DFT results

| Formula | Symmetry | Case | Method | Remark | Result |
|---|---|---|---|---|---|
| amorphous In-Ga oxide (In:Ga = 1:2) | - | H atom (neighbours Ga at 1.66 Å (which has 3 O), In at 1.97 Å (5 O); nearest O at 2.61 and 2.69 Å) at an O vacancy holding one H (charge +1; as H on metal; the missing O was bonded to 2 In and 1 Ga; nearest metals Ga at 1.9 Å, In at 2.2 Å, In at 2.4 Å, Ga at 3.0 Å and Ga at 3.4 Å) | LAK on r2SCAN geometries | such values missed their lab check, which had only other elements; a learned potential made the glass | quadrupole coupling C_Q of ²H 0.071 MHz; field-gradient asymmetry η 0.25 |
| orthorhombic HfAl | #63 | Hf-Al divacancy | RPBE | the same calculation in r2SCAN missed its lab check on diffusion in compounds | effective formation energy (stoichiometric crystal at 300 °C) 4.14 eV |
| isolated neutral P–Re atom pair | - | lowest state found, head-on (180° c.m. scattering), c.m. energies | scalar-relativistic PBE0 | not checked against measurements; lacks spin-orbit coupling, which matters here | distance of closest approach (at 1 eV) 1.667 Å; distance of closest approach (at 3 eV) 1.612 Å; distance of closest approach (at 10 eV) 1.484 Å; distance of closest approach (at 30 eV) 1.299 Å; distance of closest approach (at 100 eV) 1.040 Å; distance of closest approach (at 300 eV) 0.809 Å |
| beta-trisilicon tetranitride | - | Cr-on-Si substitution, charge 0, spin 1, about Cs symmetry, nucleus: N with 2 Si at 1.73 Å and 1 Cr at 1.83 Å, 1.83 Å from the atom with the most spin | r2SCAN on HSE06 geometries | in a test radical the isotropic part was over 25% off the all-electron value | isotropic ¹⁴N hyperfine coupling a -3.92 MHz; axial ¹⁴N hyperfine coupling b (A∥ = a + 2b) -0.45 MHz |